DFT results

Within r²SCAN, AuSn5Ge (P63/mmc) is found to have a volume of 28.4 Å³ per atom.
Within r²SCAN, tetragonal Cu2SiO3 (I4/mmm) is found to have a volume of 16.0 Å³ per atom.
trigonal ScIn3S6 (P3m1) was studied in r2SCAN+rVV10, where its volume equals 23.4 Å³ per atom.
Within r²SCAN, tetragonal Mn5BeB2 (I4/mcm) is found to have a volume of 9.7 Å³ per atom.